Simulation summary

According to r2SCAN+rVV10, Pt3Te2 (R32) has a formation energy of -0.24 eV/atom.